{"formula": "Li₂PbSiO₄", "sg": "Pmn2₁", "xc": "r²SCAN", "static dielectric constant κ": 14.8}
{"formula": "ScCoSn", "sg": "Pnma", "xc": "r²SCAN", "V/N [Å^3/atom]": 17.4}